We ran GGA-PBE on a neutral Hg vacancy in Cs2PdHgI6 in I4/mmm (40-atom cell, from the pure elements) and found that its ΔEf is 1.39 eV. We ran PET-OMat-S (machine-learned potential) on neutral antisite W on the Cr sublattice (W_Cr) in hexagonal WCr2P3 in P-6m2, hexagonal (vs. pure elements, 24 atoms/cell) and found that its ΔEf is 0.49 eV. We ran SevenNet-0 (machine-learned potential) on the neutral C vacancy (V_C) in 3C-carborundum in F-43m, cubic (in the silicon-rich limit, using a cell of 32 atoms) and found that its ΔEf is 2.44 eV. We ran PET-MAD-S 1.6 (machine-learned potential) on neutral antisite Cu on the Al sublattice (Cu_Al) (next to 5 Al, 3 Cu, 2 Mo and 2 Ta) in monoclinic TaMo2Cu2Al6 in Cm, monoclinic (vs. pure elements, 33 atoms/cell) and found that its ΔEf is 1.08 eV. We ran r2SCAN+D3(BJ) on a neutral Ga vacancy in In2GaP3 in P3m1 (24-atom cell, from the pure elements) (remark: doubtful: it includes the strain energy of another functional's geometry) and found that its ΔEf is 4.62 eV. We ran r2SCAN+D3(BJ) on the neutral Bi vacancy (V_Bi) (site 4 of 4) in triclinic Bi4InSbTe9 in P1, triclinic (vs. pure elements, 30 atoms/cell) (remark: doubtful: it includes the strain energy of another functional's geometry) and found that its ΔEf is 2.02 eV. We ran r2SCAN meta-GGA on a neutral S-on-Se antisite (site 1 of 2) in Zn2SeS in P3m1 (32-atom cell, from the pure elements) and found that its ΔEf is -0.31 eV. When the neutral N vacancy (V_N) (site 3 of 4) in monoclinic Ta3Nb3C2N4 in Cm, monoclinic (vs. pure elements, 36 atoms/cell) is calculated with PET-MAD-S 1.6 (machine-learned potential), the ΔEf is 2.12 eV.